| crystal | space group | case | method | remark | result |
|---|---|---|---|---|---|
| tetragonal Al₅Ni₂CoRu₂ | P4/mmm, no. 123 | - | PBEsol | - | lowest zone-center optical phonon frequency (negative if imaginary) 92.14 1/cm |
| Sc3SnCN | P-3m1 | neutral Sc vacancy (next to 6 N), 36-atom cell | r2SCAN | - | mean outward relaxation of the nearest neighbours around the defect 0.182 Å; maximum host-atom displacement Δr_max 0.187 Å |
| monoclinic Al₂Ga₄P₃Sb₃ | Pm, no. 6 | V_Sb⁰ defect (next to 1 Al and 3 Ga), supercell size: 24 atoms, reference: pure elements | PBEsol | doubtful | E_form 2.5 eV |
| tetragonal Ga₃CuAs₂Se₂ | P4̄m2, no. 115 | Co_Cu defect, 1 of 4 replaced | PBEsol | - | lattice parameter along the a axis 3.982 Å; lattice constant c 11.16 Å; average bond length at the dopant site (4 nearest neighbors) 2.339 Å; volume change per atom 0.019 % |